Calculated properties

| Compound | Symmetry | System | Method | Remark | Result |
|---|---|---|---|---|---|
| tetragonal ZnPt9V2 | #123 | neutral missing Pt atom (Va_Pt) (site 1 of 4), periodic cell with 48 atoms | PBEsol+DMFT | - | largest long-lived d-shell local moment in the paramagnetic state 0.896 Bohr magnetons; highest instantaneous on-site magnetic moment of the d electrons 2.030 Bohr magnetons |
| tetragonal Mn2PrGe2 | #139 | - | PBEsol+DMFT | - | largest long-lived d-shell local moment in the paramagnetic state 2.253 Bohr magnetons; highest instantaneous on-site magnetic moment of the d electrons 2.820 Bohr magnetons |
| tetragonal W2NbVO10 | #99 | neutral W interstitial (W_i), periodic cell with 28 atoms | PBEsol+DMFT | - | largest long-lived d-shell local moment in the paramagnetic state 0.903 Bohr magnetons; highest instantaneous on-site magnetic moment of the d electrons 1.586 Bohr magnetons |
| hexagonal Ni7Co | #187 | Al substituting for Ni (Al_Ni) (site 1 of 3), sublattice concentration 1/21 | PBEsol+DMFT | - | largest long-lived d-shell local moment in the paramagnetic state 1.220 Bohr magnetons; highest instantaneous on-site magnetic moment of the d electrons 1.741 Bohr magnetons |
| monoclinic pentavanadium octasulfide (V5S8) | #12 | - | PBEsol+DMFT | - | largest long-lived d-shell local moment in the paramagnetic state 2.094 Bohr magnetons; highest instantaneous on-site magnetic moment of the d electrons 2.482 Bohr magnetons; mass enhancement m*/m 2.354 |
| Z phase (CrNbN) | - | - | PBEsol+DMFT | - | largest long-lived d-shell local moment in the paramagnetic state 0.111 Bohr magnetons; highest instantaneous on-site magnetic moment of the d electrons 1.915 Bohr magnetons |
| ScTi2PtN | I4/mcm | (100) surface, 5.7 Å film | PBEsol+DMFT | - | largest long-lived d-shell local moment in the paramagnetic state 0.244 Bohr magnetons; highest instantaneous on-site magnetic moment of the d electrons 1.611 Bohr magnetons; mass enhancement m*/m 1.220 |
| hexagonal W3NbS4Se4 | #187 | - | PBEsol+DMFT | - | largest long-lived d-shell local moment in the paramagnetic state 0.203 Bohr magnetons; highest instantaneous on-site magnetic moment of the d electrons 1.692 Bohr magnetons |
| Co9Ag7 | P3m1 | Ni substituting for Co (site 8 of 9), 11.1% Ni | PBEsol+DMFT | - | largest long-lived d-shell local moment in the paramagnetic state 1.569 Bohr magnetons; highest instantaneous on-site magnetic moment of the d electrons 1.861 Bohr magnetons |
| InTi | - | thin film exposing the (001) face, film thickness ca. 10 Å, Miller–Bravais indices {10-10} in the underlying hexagonal lattice | PBEsol+DMFT | - | largest long-lived d-shell local moment in the paramagnetic state 0.641 Bohr magnetons; highest instantaneous on-site magnetic moment of the d electrons 1.755 Bohr magnetons; mass enhancement m*/m 1.545 |
| L21 GaMnCo2 | - | Si substituting for Ga (Si_Ga), sublattice concentration 1/8 | PBEsol+DMFT | - | largest long-lived d-shell local moment in the paramagnetic state 3.355 Bohr magnetons; highest instantaneous on-site magnetic moment of the d electrons 3.551 Bohr magnetons |
| orthorhombic AlMn5 | #65 | - | PBEsol+DMFT | - | largest long-lived d-shell local moment in the paramagnetic state 2.649 Bohr magnetons; highest instantaneous on-site magnetic moment of the d electrons 3.041 Bohr magnetons |
| rhombohedral V3C2 | #167 | neutral interstitial H (H_i), periodic cell with 40 atoms | PBEsol+DMFT | - | largest long-lived d-shell local moment in the paramagnetic state 0.158 Bohr magnetons; highest instantaneous on-site magnetic moment of the d electrons 1.776 Bohr magnetons |
| rhombohedral Zr2TiCr2N5 | #160 | neutral missing Zr atom (V_Zr) (site 1 of 2), periodic cell with 40 atoms | PBEsol+DMFT | not the ground state | largest long-lived d-shell local moment in the paramagnetic state 2.328 Bohr magnetons; highest instantaneous on-site magnetic moment of the d electrons 2.706 Bohr magnetons |
| cubic V6GeSb | #200 | Si substituting for Sb (Si_Sb), sublattice concentration 1/4 | PBEsol+DMFT | - | largest long-lived d-shell local moment in the paramagnetic state 0.307 Bohr magnetons; highest instantaneous on-site magnetic moment of the d electrons 1.907 Bohr magnetons |
| monoclinic Ru2Ag3LiO6 | #12 | (010) surface plane, 8.9 Å thick film | PBEsol+DMFT | - | largest long-lived d-shell local moment in the paramagnetic state 0.706 Bohr magnetons; highest instantaneous on-site magnetic moment of the d electrons 1.578 Bohr magnetons |
| orthorhombic Al3Ni4Co | #65 | - | PBEsol+DMFT | - | largest long-lived d-shell local moment in the paramagnetic state 0.467 Bohr magnetons; highest instantaneous on-site magnetic moment of the d electrons 1.450 Bohr magnetons; mass enhancement m*/m 1.606 |
| rhombohedral MoWS3Te | #160 | I substituting for Te (I_Te), sublattice concentration 1/4 | PBEsol+DMFT | - | largest long-lived d-shell local moment in the paramagnetic state 0.127 Bohr magnetons; highest instantaneous on-site magnetic moment of the d electrons 1.769 Bohr magnetons |
| rhombohedral Ti4ZrN2 | #166 | W substituting for Ti (W_Ti) (site 2 of 2), sublattice concentration 1/16 | PBEsol+DMFT | - | largest long-lived d-shell local moment in the paramagnetic state 0.170 Bohr magnetons; highest instantaneous on-site magnetic moment of the d electrons 1.571 Bohr magnetons |
| Fe2Al3Si | Fd-3m | Pt substituting for Fe, 1 in 8 | PBEsol+DMFT | - | largest long-lived d-shell local moment in the paramagnetic state 0.323 Bohr magnetons; highest instantaneous on-site magnetic moment of the d electrons 1.666 Bohr magnetons |
| Ca2Rh3AlSi4 | P-4m2 | neutral Si vacancy (site 1 of 3), 30-atom cell | PBEsol+DMFT | - | largest long-lived d-shell local moment in the paramagnetic state 0.065 Bohr magnetons; highest instantaneous on-site magnetic moment of the d electrons 1.163 Bohr magnetons |
| tetragonal FeRu3Sc4 | #139 | - | PBEsol+DMFT | - | largest long-lived d-shell local moment in the paramagnetic state 1.954 Bohr magnetons; highest instantaneous on-site magnetic moment of the d electrons 2.334 Bohr magnetons; mass enhancement m*/m 2.648 |
| orthorhombic NiRu3Zr2Si3 | #38 | - | PBEsol+DMFT | - | largest long-lived d-shell local moment in the paramagnetic state 0.122 Bohr magnetons; highest instantaneous on-site magnetic moment of the d electrons 1.470 Bohr magnetons; mass enhancement m*/m 1.152 |
| tetragonal NiCrSrP2 | #119 | (100) surface plane, 3.8 Å thick film | PBEsol+DMFT | - | largest long-lived d-shell local moment in the paramagnetic state 3.021 Bohr magnetons; highest instantaneous on-site magnetic moment of the d electrons 3.358 Bohr magnetons |